Computed values

At the rev-vdW-DF2 level, ring C–H scission of adsorbed ethylcyclopentadiene to adsorbed EtCp and H on the (10-11) face of Ru (EtCpH: 1-ethylcyclopentadiene) (remark: not checked against measurements) shows a reaction energy for separately adsorbed reactants and products of -0.65 eV. According to optB88-vdW//rev-vdW-DF2, the reaction MoCp(CO)2(NO)* + O* → Mo(CO)2(NO)* + cyclo[CH(O)CHCHCHCH]* on Mo(110) (remark: this method puts whole depositions too far uphill) has a reaction energy for separately adsorbed reactants and products of 1.96 eV.